Simulation summary

Oxygen at an interstitial site in zinc-blende ZnTe (in the lowest form on its migration path) was studied in DFT (r2SCAN) (remark: not checked against measurements), where its algebraically smallest eigenvalue of P_ij, the elastic dipole tensor, in the 0 charge state (positive if the crystal expands) equals 2.0 eV, its intermediate principal elastic dipole component, charge 0 (sign convention: positive = expansive) equals 2.1 eV and its elastic dipole tensor, max. principal value (q = 0, > 0 for expansion) equals 8.4 eV.